crystal; symmetry; system; theory; remark; result
ZnSe (F-43m) with P on 1.56% of the Se sites (3.4×10²⁰ cm⁻³); -; periodic array of neutral dopants, at the undoped r2SCAN lattice, no spin-orbit coupling; LAK on r2SCAN geometries; not checked against measurements; free-hole-to-acceptor ratio p/NA 1
2H-MoTe2:Ta (P63/mmc, [Ta] = 5.4×10²⁰ cm⁻³, 4.17% of Mo sites); -; bulk layered structure, periodically repeated neutral impurities, r2SCAN+rVV10 lattice of the pure host, spin-orbit coupling not included; TASK on r2SCAN+rVV10 geometries; the same calculation in HSE06 missed its lab check; "c-axis optical mass m*_opt (undoped host, rigid bands, same hole concentration) 2.01 m_0; optical effective mass perpendicular to the c axis of the undoped host in the rigid-band approximation at the same hole concentration 0.926 m_0"
a-InGaZnO (In:Ga:Zn = 2:1:1); -; "In atom (bonded to 5 O; to 6 O without the defect; 2.66 Å from the defect) at an O vacancy holding two H (charge +2; as one H on metal and a hydroxyl; the missing O was bonded to 1 In, 2 Ga and 1 Zn; nearest metals Ga at 1.7 Å, Zn at 2.0 Å, In at 2.2 Å, Ga at 2.9 Å and In at 3.8 Å)"; DFT-r2SCAN; "such values missed their lab check, which had only other elements; a learned potential made the glass"; "nuclear quadrupole interaction constant C_Q(¹¹⁵In) -204 MHz; asymmetry parameter η of the electric field gradient tensor 0.59"
hydroxylated wurtzite ZnO(0001) (5.6 bridging OH/nm²); -; "surface Zn atom (bonded to 4 O; 1.3 Å below the adsorbate-free surface's top heavy atom; Zn-O 1.97 to 2.08 Å; one of 2 alike) beside reacted SiH4 (split into SiH3 (on O) and H (on Zn)), surface coverage 0.92 nm⁻²"; r2SCAN ΔSCF on r2SCAN+rVV10 geometries; "its lab check passed, but had no case like this; the slab has an unscreened polarization field; the slab's own field lowers the top's lines by roughly 0.2 eV against the substrate's; its calibration, in a metal, may not carry over; other products may be lower"; Zn 2p3/2 core-level binding energy (CLBE, from the surface's pre-adsorption vacuum level, aligned to one measured peak) 1024.67 eV
normal Ge-Ge bond close to the Ge(001)/GeO2 interface in model 2; -; 0.0 Å into the Ge from interface 1, total charge 0, reaction: Ge-Ge + H2O → Ge-OH + H-Ge; DFT-HSE06; "one path at one site in one model; the bonds that change differ from those named; not checked against measurements"; "relative energy of the initial state (zero: separated neutral site and H2O gas molecule) 0.03 eV; transition-state energy relative to the isolated neutral site and gas-phase H2O 1.89 eV; energy change from the isolated neutral site and gaseous H2O to the final state 0.81 eV"
4H-SiC; P63mc; interstitial N next to interstitial N, in its lowest form at each charge; DFT-HSE06; not checked against measurements; "ΔV_rel (q = -2, EF = EV) 18.9 Å3; ΔV_rel (q = -2, EF = EC) 18.2 Å3; linear strain dependence of the formation energy under in-plane biaxial tension on (001), defect charge -2, Fermi level pinned at the valence band edge -380 meV/%; dE_f/dε for uniaxial stress ∥ [100] (ε > 0 in tension, q = -2, EF = E_VBM, min. over orientations) -188 meV/%; formation energy change per unit tensile strain under [100] uniaxial stress, highest value over orientations, q = -2, EF at the valence band maximum -76 meV/%"
(011) twin boundary in MnP-type NiSi with interstitial N; -; most stable interstitial site that displaces no host atom, one solute atom per 0.66 nm²; DFT-r2SCAN; not checked against measurements; segregation energy relative to an interstitial site in bulk NiSi (negative = favourable) -0.25 eV
unfunctionalized GaN(10-10); -; ordered monolayer of the amine C18H39N (R-NH2 → RNH2*, R = octadecyl), 2-molecule cell, 2.43 molecules/nm²; BEEF-vdW on rev-vdW-DF2 geometries; "this kind of calculation missed its lab check; such changes were mostly too negative; protons moved, so the layer isn't quite the equation's product"; coating-induced work function change Δφ from the vacuum level shift under flat-band conditions -0.45 eV
a free-standing (110) film of 6 cation layers cut from rutile (P42/mnm) TiO2; -; 2×1 cell, bare, doped with 2 N for O and 1 O vacancy per 38 Å² cell, dopants in the second cation layer; PBEsol on r2SCAN+rVV10 geometries; the same calculation in r2SCAN+rVV10 missed its lab check; segregation energy E_seg relative to the slab center (negative = favorable) 0.001 eV per N
H out-diffusion at the Mo(111) surface; -; most weakly held atom of an adsorbed H layer, 15.5 atoms per nm² (8 per cell), remainder left on the surface, deeper minimum (2.15–4.3 Å) to shallower minimum (≤ 2.15 Å), both lowest-energy sites, tunneling ignored; rev-vdW-DF2 + harmonic transition-state theory; "not checked against measurements; the saddle leads to a state with another adatom moved"; "log10 k (k in s⁻¹) at 200 °C 10.9; log10 k (k in s⁻¹) at 300 °C 11.4; log10 k (k in s⁻¹) at 400 °C 11.7"
Mg-doped wurtzite BeO with Mg on 16.7% of cation sites; -; fully relaxed, one Be40Mg8O48 SQS, uniform switching through the layered hexagonal (P6_3/mmc) structure; DFT (LDA); -; ferroelectric polarization Ps along c, half of the total reversal 2P_s 113.5 μC/cm²
gaseous Cr(CO)4(SMe2); -; name: tetracarbonyl(dimethyl sulfide)chromium; ωB97M-V without VV10//ωB97X-D3(BJ); -; dipole moment 5.84 D
β-Si3N4(0001) covered with NH2 (6.0 nm⁻²) and NH (6.0 nm⁻²); -; "band of the wag of NH2 bonded to Hf (mixed with the bend of NH bonded to Hf and Si; one mode per cell) at the reacting site after the step N-H* + N-Hf(NH2)3* → (N)2Hf(NH2)2* + NH3 (earlier: HfCl4 binds at N-H and loses Cl as HCl, then NH3 replaces the grafted group's Cl with NH2, releasing HCl (three times)), computational cell 1.5 nm² in area"; rev-vdW-DF2; "not checked against measurements; the product may have lower forms; less sure, as it couples to atoms that were held"; IR band intensity per simulation cell (electric field along the surface normal) 1.4 km/mol
lone copper adatom on a pseudomorphic Co monolayer film on Rh(111); -; -; DFT-PBEsol; "not checked against measurements; the added element's arrangement is assumed"; "lowest hopping diffusion barrier 0.100 eV; energy barrier for the exchange mechanism with a surface atom 0.562 eV"
surface reaction H2O(ads) + O(ads) → 2 OH(ads) on Ir(100); -; -; harmonic transition-state theory on r2SCAN+rVV10//rev-vdW-DF2; "the same calculation in rev-vdW-DF2 missed its lab check on barriers; a lower minimum than the products' lies just after the saddle"; log10 of the site-normalized backward rate constant in s⁻¹ at unit coverages, 300 °C 9.7
a shorted capacitor of wurtzite AlN (0001) on Pt(111) and under Ti-ended TiN(111); -; 8 cation planes thick, fcc Pt and rock-salt TiN strained to fit the film, abrupt single-domain model, polarized away from the top interface; r2SCAN+rVV10; not checked against measurements; fraction of the bulk out-of-plane polarization retained at the center of the film 102 %
(2×1)-reconstructed Ge(100) surface with one Ge–OH and one Ge–H per dimer, all Ge–OH on the same side of the row; -; reacted ZnEt2 (split into C2H6OZn (with OH from the slab, on O) and C2H5 (on Ge)), surface coverage 0.78 nm⁻²; r2SCAN on r2SCAN+rVV10 geometries; other products may be lower; vacuum level (VL) shift due to the adsorbate, referenced to the adsorbate-free surface -0.24 eV
Si2H6* → SiH3SiH2* + H* on the Si-terminated Mo3Si(110) surface with 3.7 N(CH3)2/nm² preadsorbed; -; slab area 1.35 × 10⁻¹⁴ cm² per cell; r2SCAN+rVV10//rev-vdW-DF2; "not checked against measurements; the layer rearranges into a higher form than its reference, and a lower one may exist; an adsorbate has partly split; an adsorbed state may be short-lived; the search may have missed a lower arrangement of the layer"; ΔE of reaction with adsorbates at infinite separation -0.35 eV
aqueous [Cd(C3H3O4)(H2O)5]⁺; -; "octahedral, singlet, ligand bound by 1 carboxyl O, protonated at carboxyl O; ligand, in any protonation state: malonate"; B3LYP-D4/C-PCM with 12 explicit outer waters; -; "mean cadmium–carboxyl oxygen bond length 2.316 Å; d_avg(Cd–OH₂) 2.351 Å; nHB donated to outer-shell waters 9; number of hydrogen bonds accepted from outer-sphere water molecules 6"
α-alumina; -; Al-site Ni (Ni_Al), q = 0, S = 1/2, approximately C1 symmetry; PBEsol on HSE06 geometries; -; "sum of Al atomic spin populations 0.01 electrons; sum of Ni atomic spin populations 0.73 electrons; sum of O atomic spin populations 0.27 electrons"
dissociation of adsorbed MoI4 into MoI3* and I* on Si-terminated MoSi2(112) (tetragonal phase) bearing 4.0 N(CH3)2 per nm²; -; slab area 1.24 × 10⁻¹⁴ cm² per cell; optB88-vdW//rev-vdW-DF2; "the same calculation in rev-vdW-DF2 missed its lab check on clean surfaces' barriers; the saddle has no imaginary mode on a rigid slab; the layer rearranges into a higher form than its reference, and a lower one may exist"; apparent activation energy relative to the gas-phase reactant 0.15 eV
clean monoclinic HfO2(001) surface; -; "surface Hf atom (bonded to 4 O, and to 2 F of the adsorbate; 0.8 Å below the adsorbate-free surface's top heavy atom) beside reacted BF3 (split into BF2 (on Hf and O) and F (on Hf)), surface coverage 0.95 nm⁻²"; HSE06 ΔSCF on r2SCAN+rVV10 geometries; "its lab check passed, but had no case like this; the surface is metastable, as it has a lower form; other products may be lower; less sure for a transition metal in a compound"; ΔBE(Hf 4f7/2) vs. the substrate peak 0.29 eV
the gas-phase ligand exchange WH2(O)F2 + AlH3 → WH3(O)F + AlH2F; -; -; PBE0-D3(BJ)//ωB97X-D3(BJ); not checked against measurements; heat of reaction ΔH at 298 K -95.1 kJ mol⁻¹
a-InGaZnO (In:Ga:Zn = 1:3:2); -; "O atom (neighbours Ga at 1.85 Å (which has 4 O), Zn at 1.99 Å (4 O), In at 2.10 Å (5 O); 2.66 Å from the defect) at an O vacancy (charge 0; the missing O was bonded to 1 In, 1 Ga and 2 Zn; nearest metals Ga at 1.5 Å, Zn at 1.5 Å, Zn at 2.3 Å, In at 2.7 Å and Ga at 3.4 Å), spectrum broadened by 1 eV, photon energies calibrated using the experimental ZnO peak"; LAK with a full core hole on r2SCAN geometries; "not checked against measurements; a learned potential made the glass"; "σ_peak (O K-edge absorption, 1st of 3 peaks) 1.10 Mb; O K-edge XAS intensity at the top of peak 2 of 3 (as a cross section) 0.81 Mb; O K-edge NEXAFS cross section at the 3rd of 3 maxima 0.75 Mb"